DFT results

* HfO2 [Pca21], interstitial H, charge +1, C1 symmetry, local vibrational mode: the highest of 3, mainly a stretch of O-H: r²SCAN isotope shift of the harmonic wavenumber (D in place of the defect's H) -973.2 cm-1, harmonic H/D wavenumber ratio (D in place of the defect's H) 1.375, isotope shift of the harmonic wavenumber (¹⁸O in place of ¹⁶O at an O 0.97 Å from the defect's H) -11.1 cm-1